A Cl–Al defect pair (ClC–AlSi) in 4H-carborundum (lowest formation energy configuration for each q) was studied in DFT-r2SCAN (remark: not checked against measurements), where its relaxation volume (charge +2, Fermi level at the valence band top) equals 12.8 Å³, its relaxation volume (charge +2, Fermi level at the conduction band bottom) equals 13.5 Å³, its slope of the formation energy with tensile biaxial strain in the (001) plane (charge +2, Fermi level at the valence band top) equals -460 meV/% and its slope of the formation energy with tensile strain under uniaxial stress along [100] (charge +2, Fermi level at the valence band top) equals -184 meV/%.

Within DFT-r2SCAN, a Zn–C defect pair (ZnAl–CN) in wurtzite aluminium nitride (lowest formation energy configuration for each q) (remark: the spin is unsure; not checked against measurements) is found to have a relaxation volume (charge 0) of 6.4 Å³, a slope of the formation energy with tensile biaxial strain in the (001) plane (charge 0) of -226 meV/% and a slope of the formation energy with tensile strain under uniaxial stress along [100] (charge 0) of -81 meV/%.

Within DFT-r2SCAN, Cl trapped at a vacancy of N in TiAlN2 (I41/amd) (Cl next to 3 Al and 3 Ti and 2 N) (remark: rough, from a coarse k-mesh) is found to have a relaxation volume of 12.2 Å³.

Mg on Ge's site in alpha-quartz GeO2 (P3121) (in its lowest form at each charge) was studied in DFT-HSE06 (remark: not checked against measurements), where its relaxation volume (charge -1, Fermi level at the valence band top) equals 10.7 Å³ and its relaxation volume (charge -1, Fermi level at the conduction band bottom) equals 1.7 Å³.

Within DFT-HSE06, interstitial Cr (Cr$_\text{i}$) in rhombohedral perovskite lanthanum aluminum oxide (at the energy minimum of the migration path) (remark: rough, as the host's stress is far from linear; a rival form or path lies close; not checked against measurements) is found to have a relaxation volume (charge +2, Fermi level at the valence band top) of 18.5 Å³ and a relaxation volume (charge +2, Fermi level at the conduction band bottom) of 15.6 Å³.

Within DFT-HSE06, Pb at the Zn position (PbZn) in B4 zinc(II) oxide (lowest formation energy configuration for each q) (remark: not checked against measurements) is found to have a relaxation volume (charge +2, Fermi level at the valence band top) of 15.2 Å³, a relaxation volume (charge +2, Fermi level at the conduction band bottom) of 20.4 Å³, a slope of the formation energy with tensile biaxial strain in the (001) plane (charge +2, Fermi level at the valence band top) of -200 meV/% and a slope of the formation energy with tensile strain under uniaxial stress along [100] (charge +2, Fermi level at the valence band top) of -56 meV/%.

Within DFT-HSE06, a H–vacancy defect pair (H$_\text{i}$–V$_\text{Si}$) in alpha-quartz silicon dioxide (P3$_2$21, No. 154) (lowest formation energy configuration for each q) (remark: depends on the cell's size; not checked against measurements) is found to have a relaxation volume (charge -1, Fermi level at the valence band top) of -50.7 Å³, a relaxation volume (charge -1, Fermi level at the conduction band bottom) of -67.5 Å³, a slope of the formation energy with tensile biaxial strain in the (001) plane (charge -1, Fermi level at the valence band top) of 112 meV/%, a slope of the formation energy with tensile strain under uniaxial stress along [100] (charge -1, Fermi level at the valence band top, minimum over orientations) of -9 meV/% and a slope of the formation energy with tensile strain under uniaxial stress along [100] (charge -1, Fermi level at the valence band top, maximum over orientations) of 90 meV/%.

Interstitial He (He$_\text{i}$) in CuAu-I ordered InGaAs$_2$ (P$\bar{4}$m2, No. 115) (ordered phase of the alloy, lowest-energy point on the hopping path) was studied in DFT-r2SCAN (remark: a rival form or path lies close; not checked against measurements), where its relaxation volume (charge 0) equals 4.2 Å³.

Within DFT-r2SCAN, an Y–Ge defect pair (YZr–GeZr) in monoclinic zirconium oxide (P2$_1$/c, No. 14) (lowest formation energy configuration for each q) (remark: not checked against measurements) is found to have a relaxation volume (charge -1, Fermi level at the valence band top) of 4.1 Å³, a relaxation volume (charge -1, Fermi level at the conduction band bottom) of 3.9 Å³, a slope of the formation energy with tensile biaxial strain in the (001) plane (charge -1, Fermi level at the valence band top) of 50 meV/% and a slope of the formation energy with tensile strain under uniaxial stress along [100] (charge -1, Fermi level at the valence band top) of -56 meV/%.

An Al–Al defect pair (AlZn–AlZn) in zinc-blende ZnS (F$\bar{4}$3m, No. 216) (lowest formation energy configuration for each q) was studied in DFT-r2SCAN (remark: the pair may not be bound; not checked against measurements), where its relaxation volume (charge +2, Fermi level at the valence band top) equals 8.0 Å³, its relaxation volume (charge +2, Fermi level at the conduction band bottom) equals 26.7 Å³, its slope of the formation energy with tensile biaxial strain in the (001) plane (charge +2, Fermi level at the valence band top, minimum over orientations) equals -33 meV/%, its slope of the formation energy with tensile biaxial strain in the (001) plane (charge +2, Fermi level at the valence band top, maximum over orientations) equals -29 meV/%, its slope of the formation energy with tensile strain under uniaxial stress along [110] (charge +2, Fermi level at the valence band top, minimum over orientations) equals -17 meV/% and its slope of the formation energy with tensile strain under uniaxial stress along [110] (charge +2, Fermi level at the valence band top, maximum over orientations) equals -14 meV/%.

Cl trapped at a vacancy of Al in NbAl3 (I4/mmm) (the lowest of the inequivalent Al sites, Cl next to 4 Nb and 8 Al) was studied in DFT-r2SCAN (remark: rough, from a coarse k-mesh), where its relaxation volume equals 3.7 Å³.

A vacancy–Be defect pair (VIn–BeIn) in zinc-blende indium(III) phosphide (F$\bar{4}$3m, No. 216) (at the energy minimum of the migration path) was studied in DFT-r2SCAN (remark: the pair may not be bound; this method missed its lab check), where its relaxation volume (charge -4, Fermi level at the valence band top) equals -39.7 Å³ and its relaxation volume (charge -4, Fermi level at the conduction band bottom) equals -94.5 Å³.

Within DD-r²SCAN, an Y–N defect pair (YHf–NO) in HfZrO$_4$ (hafnium zirconate) (Pc, No. 7) (ordered alloy, lowest-energy configuration for each charge state) (remark: not checked against measurements) is found to have a relaxation volume (charge +2, Fermi level at the valence band top) of 11.7 Å³, a relaxation volume (charge +2, Fermi level at the conduction band bottom) of 16.0 Å³, a slope of the formation energy with tensile biaxial strain in the (001) plane (charge +2, Fermi level at the valence band top) of -264 meV/% and a slope of the formation energy with tensile strain under uniaxial stress along [100] (charge +2, Fermi level at the valence band top) of -56 meV/%.

Within DFT-HSE06, a N–Ga defect pair (NAs–GaAs) in zinc-blende gallium(III) arsenide (F$\bar{4}$3m, No. 216) (lowest formation energy configuration for each q) (remark: the spin is unsure) is found to have a relaxation volume (charge 0) of -24.8 Å³, a slope of the formation energy with tensile biaxial strain in the (001) plane (charge 0, minimum over orientations) of 110 meV/%, a slope of the formation energy with tensile biaxial strain in the (001) plane (charge 0, maximum over orientations) of 137 meV/%, a slope of the formation energy with tensile strain under uniaxial stress along [110] (charge 0, minimum over orientations) of 29 meV/% and a slope of the formation energy with tensile strain under uniaxial stress along [110] (charge 0, maximum over orientations) of 78 meV/%.

C on O's site next to In on Hf's site in monoclinic HfO2 (P21/c) (in its lowest form at each charge) was studied in DFT-r2SCAN (remark: the pair may not be bound; not checked against measurements), where its relaxation volume (charge -3, Fermi level at the valence band top) equals 17.2 Å³, its relaxation volume (charge -3, Fermi level at the conduction band bottom) equals 14.6 Å³, its slope of the formation energy with tensile biaxial strain in the (001) plane (charge -3, Fermi level at the valence band top) equals -255 meV/% and its slope of the formation energy with tensile strain under uniaxial stress along [100] (charge -3, Fermi level at the valence band top) equals -221 meV/%.

A Li–Fe defect pair (LiGa–FeGa) in monoclinic gallia (lowest formation energy configuration for each q) was studied in DFT-r2SCAN (remark: not checked against measurements), where its relaxation volume (charge -1, Fermi level at the valence band top) equals 0.2 Å³ and its relaxation volume (charge -1, Fermi level at the conduction band bottom) equals -7.1 Å³.

P on Si's site next to Y on Hf's site in HfSiO4 (I41/amd) (in its lowest form at each charge) was studied in HSEsol (remark: not checked against measurements), where its relaxation volume (charge +1, Fermi level at the valence band top) equals 6.9 Å³ and its relaxation volume (charge +1, Fermi level at the conduction band bottom) equals 10.5 Å³.

C on O's site next to Sn on In's site in bixbyite In2O3 (Ia-3) (in its lowest form at each charge) was studied in DD-r²SCAN (remark: the pair may not be bound; not checked against measurements), where its relaxation volume (charge +2, Fermi level at the valence band top) equals 4.5 Å³ and its relaxation volume (charge +2, Fermi level at the conduction band bottom) equals 15.9 Å³.

Within DFT-r2SCAN, interstitial Sb (Sb$_\text{i}$) in c-boron nitride (at the energy minimum of the migration path) (remark: depends on the cell's size; a rival form or path lies close; not checked against measurements) is found to have a relaxation volume (charge +3, Fermi level at the valence band top) of 24.8 Å³ and a relaxation volume (charge +3, Fermi level at the conduction band bottom) of 26.4 Å³.

Ga on Si's site next to interstitial Ni in diamond cubic Si (Fd-3m) (in its lowest form at each charge) was studied in DD-r²SCAN, where its relaxation volume (charge -1, Fermi level at the valence band top) equals 6.2 Å³, its relaxation volume (charge -1, Fermi level at the conduction band bottom) equals 9.0 Å³, its slope of the formation energy with tensile biaxial strain in the (001) plane (charge -1, Fermi level at the valence band top) equals -49 meV/%, its slope of the formation energy with tensile strain under uniaxial stress along [110] (charge -1, Fermi level at the valence band top, minimum over orientations) equals -29 meV/% and its slope of the formation energy with tensile strain under uniaxial stress along [110] (charge -1, Fermi level at the valence band top, maximum over orientations) equals -17 meV/%.

Within DFT-r2SCAN, a Ca–As defect pair (CaGa–AsN) in wurtzite gallium(III) nitride (lowest formation energy configuration for each q) (remark: not checked against measurements) is found to have a relaxation volume (charge +2, Fermi level at the valence band top) of 25.4 Å³, a relaxation volume (charge +2, Fermi level at the conduction band bottom) of 36.8 Å³, a slope of the formation energy with tensile biaxial strain in the (001) plane (charge +2, Fermi level at the valence band top) of -459 meV/%, a slope of the formation energy with tensile strain under uniaxial stress along [100] (charge +2, Fermi level at the valence band top, minimum over orientations) of -228 meV/% and a slope of the formation energy with tensile strain under uniaxial stress along [100] (charge +2, Fermi level at the valence band top, maximum over orientations) of -41 meV/%.

He trapped at a vacancy of Al in IrAl (Pm-3m) (He next to 8 Ir and 6 Al) was studied in DFT-r2SCAN (remark: the real crystal is probably full of vacancies, unlike this ideal one; rough, from a coarse k-mesh), where its relaxation volume equals -4.0 Å³.

Interstitial Ge in zinc-blende GaP (F-43m) (in the lowest form on its migration path) was studied in DFT-HSE06 (remark: a rival form or path lies close; not checked against measurements), where its relaxation volume (charge 0) equals 26.2 Å³.

A Ca–C defect pair (CaAl–CO) in corundum (aluminium oxide) (lowest formation energy configuration for each q) was studied in DFT-HSE06 (remark: the pair may not be bound; not checked against measurements), where its relaxation volume (charge -2, Fermi level at the valence band top) equals 20.5 Å³ and its relaxation volume (charge -2, Fermi level at the conduction band bottom) equals 4.1 Å³.